Simulation summary

ThPdSn [Pnma] was studied in r²SCAN, where its largest atomic moment equals 0.08 μB, its magnetisation equals 0.03 T, its size of the spin polarisation at Fermi level equals 40 % and its lead of parallel spins over the best other order equals 5 meV per magnetic atom.
NO2 [Im-3] was studied in r2SCAN+D4, where its magnetic moment equals 0.00 μB per atom.
PbHfO3 [R3c] was studied in an optimally tuned hybrid (PBE-based), where its tuned share of exact exchange at short range equals 21.3 % and its spread of the Wannier function that it's tuned on equals 2.38 Å².
Within r2SCAN+rVV10, KPt2AlO6 [P-31m] is found to have a magnetic moment of 0.00 μB per atom.
NaRh4As3 [P4/mmm] (non-spin-polarized) was studied in r²SCAN, where its density equals 8.19 g/cm³, its cohesive energy equals 4.51 eV/atom and its states at Fermi level equals 0.24 per eV per atom.
V3RhB4 [Pmmm] was studied in PBE, where its density equals 6.67 g/cm³, its energy above competing phases equals 47 meV/atom, its cohesive energy equals 6.56 eV/atom and its states at Fermi level equals 0.78 per eV per atom.
Zr2PbB2 [P-6m2] was studied in r²SCAN, where its density equals 8.78 g/cm³, its energy above competing phases equals 15 meV/atom, its cohesive energy equals 6.09 eV/atom and its states at Fermi level equals 0.22 per eV per atom.
Within r²SCAN, K2LiYF6 [Fm-3m] is found to have a density of 3.25 g/cm³ and a cohesive energy of 4.86 eV/atom.